First-principles data

HfZr2SiO8 (space group I-4) by LDA -> hole mass (harmonic mean over directions) 2.027 m_e